In the lab, InN (P63mc) shows a band gap of 0.69 eV. InN was studied in mTASK, where its calculated largest energy gap near the Fermi level equals 0.455 eV and its calculated energy gap between occupied and unoccupied states equals 0.455 eV.
Na2B2Se7 [P-1, triclinic] was studied in HSE06 hybrid DFT, where its lattice constant a equals 6.823 Å, its length of lattice vector b equals 8.236 Å and its cell parameter along the c axis equals 11.10 Å.